Computed values

Calculations on the reaction O-V(NMe2)3* + H2O → O-V(NMe2)2(OH)* + HNMe2 (co-reactant's ligand exchange; following O-H* + V(NMe2)4 → O-V(NMe2)3* + HNMe2; the grafted V is bonded to one O of the surface) on SiO$_{2}$(101) surface (α-cristobalite) bearing 4.9 OH/nm² as single silanols (A = 1.63 nm² per surface cell) with transition-state theory on ωB97M-V//r2SCAN+rVV10 (remark: r2SCAN+rVV10 missed its lab check on barriers; the reference surface isn't in its lowest form; the reference surface relaxed to a lower form) yield a log10 of the rate constant in s⁻¹ from the adsorbed state at 300 °C of 9.4 and a log10 of the rate constant in s⁻¹ from the adsorbed state at 400 °C of 9.8.